Computed values

When ZnCaBa in I4mm, no. 107 is calculated with r²SCAN, the a-axis lattice constant is 3.916 Å, the c is 14.16 Å, the density ρ is 3.713 g/cm3 and the mean nearest-neighbour (NN) spacing is 3.283 Å.
We ran HSE on HfSiC2 in Pmc21 (-1.2% biaxial strain in the (001) plane) and found that its a-axis lattice constant is 3.299 Å, its b is 6.088 Å, its c is 4.961 Å, its density ρ is 7.686 g/cm3, its mean nearest-neighbour (NN) spacing is 1.933 Å and its shortest C–X distance (X in the first shell) is 1.843 Å.
When BaS<sub>2</sub>O<sub>6</sub> in R3, no. 146 is calculated with rVV10, the a-axis lattice constant is 6.219 Å, the density ρ is 2.795 g/cm3, the mean nearest-neighbour (NN) spacing is 1.618 Å and the average distance from S to its 3 nearest neighbors is 1.481 Å.
When BaAu2AgZn2 in C2/m is calculated with r²SCAN, the a-axis lattice constant is 7.844 Å, the b is 4.527 Å, the c is 7.460 Å, the density ρ is 9.652 g/cm3, the mean nearest-neighbour (NN) spacing is 2.806 Å and the average distance from Ba to its 14 nearest neighbors is 3.570 Å.
We ran r²SCAN on anatase-type TaNO (-4.5% biaxial strain in the (001) plane) and found that its a-axis lattice constant is 3.737 Å, its c is 11.03 Å, its density ρ is 9.093 g/cm3, its mean nearest-neighbour (NN) spacing is 1.946 Å, its shortest O–X distance (X in the first shell) is 1.915 Å and its largest O–ligand distance in the first coordination shell is 1.915 Å.
We ran r²SCAN on CdZnPt<sub>8</sub>Co<sub>2</sub> in I4/mmm, no. 139 (at 5 GPa) and found that its a-axis lattice constant is 3.883 Å, its c is 22.94 Å, its density ρ is 17.82 g/cm3, its mean nearest-neighbour (NN) spacing is 2.677 Å, its shortest Zn–X distance (X in the first shell) is 2.746 Å and its largest Zn–ligand distance in the first coordination shell is 2.752 Å.
We ran HSE on PbSbO<sub>2</sub>I in P2<sub>1</sub>/m, no. 11 and found that its a-axis lattice constant is 7.405 Å, its b is 4.186 Å, its c is 8.292 Å, its density ρ is 6.484 g/cm3, its mean nearest-neighbour (NN) spacing is 2.309 Å and its ∠(a, c) of the conventional cell is 103.5 °.
We ran r²SCAN on ZnMgGeS<sub>4</sub> in I-4, no. 82 and found that its a-axis lattice constant is 5.407 Å, its c is 10.44 Å, its density ρ is 3.163 g/cm3, its mean nearest-neighbour (NN) spacing is 2.278 Å, its shortest Zn–X distance (X in the first shell) is 2.336 Å and its largest Zn–ligand distance in the first coordination shell is 2.336 Å.
We ran r²SCAN on Sn<sub>2</sub>AuPd<sub>2</sub> in P3m1, no. 156 and found that its a-axis lattice constant is 4.469 Å, its c is 5.647 Å, its density ρ is 11.01 g/cm3 and its mean nearest-neighbour (NN) spacing is 2.703 Å.
When Be<sub>2</sub>C<sub>3</sub> in Pnnm, no. 58 (+3.6% uniaxial strain along [010]) is calculated with r²SCAN, the a-axis lattice constant is 4.713 Å, the b is 5.674 Å, the c is 3.129 Å, the density ρ is 2.146 g/cm3, the mean nearest-neighbour (NN) spacing is 1.508 Å and the shortest Be–X distance (X in the first shell) is 1.810 Å.
We ran r²SCAN on RbCsSbF<sub>5</sub> in Amm2, no. 38 and found that its a-axis lattice constant is 6.966 Å, its b is 6.557 Å, its c is 14.16 Å, its density ρ is 4.468 g/cm3, its mean nearest-neighbour (NN) spacing is 2.273 Å and its shortest Rb–X distance (X in the first shell) is 2.801 Å.
We ran r²SCAN on HfTiPd2W2 in Imm2 and found that its a-axis lattice constant is 5.046 Å, its b is 5.205 Å, its c is 7.778 Å, its density ρ is 13.12 g/cm3, its mean nearest-neighbour (NN) spacing is 2.683 Å and its shortest Hf–X distance (X in the first shell) is 3.012 Å.
We ran r²SCAN on Sn<sub>3</sub>Ge<sub>2</sub>SiN<sub>8</sub> in R3m, no. 160 and found that its a-axis lattice constant is 6.057 Å, its c is 14.80 Å, its density ρ is 6.795 g/cm3, its mean nearest-neighbour (NN) spacing is 1.929 Å, its shortest N–X distance (X in the first shell) is 1.783 Å and its largest N–ligand distance in the first coordination shell is 2.143 Å.
We ran r²SCAN on Al<sub>3</sub>CoTa<sub>2</sub> in R-3m, no. 166 and found that its a-axis lattice constant is 5.062 Å, its c is 11.78 Å, its density ρ is 9.560 g/cm3, its mean nearest-neighbour (NN) spacing is 2.592 Å, its shortest Ta–X distance (X in the first shell) is 2.881 Å and its largest Ta–ligand distance in the first coordination shell is 3.101 Å.
We ran r²SCAN on Hg<sub>2</sub>ZnAu<sub>6</sub>Pt<sub>3</sub> in Cmm2, no. 35 (-2% biaxial strain in the (100) plane) and found that its a-axis lattice constant is 4.226 Å, its b is 12.14 Å, its c is 7.973 Å, its density ρ is 18.13 g/cm3, its mean nearest-neighbour (NN) spacing is 2.746 Å and its shortest Hg–X distance (X in the first shell) is 2.758 Å.
When Hf<sub>4</sub>AlN<sub>4</sub> in I4/m, no. 87 (at 16 GPa) is calculated with r²SCAN, the a-axis lattice constant is 6.837 Å, the c is 4.426 Å, the density ρ is 12.79 g/cm3, the mean nearest-neighbour (NN) spacing is 2.105 Å, the shortest Al–X distance (X in the first shell) is 2.061 Å and the largest Al–ligand distance in the first coordination shell is 2.061 Å.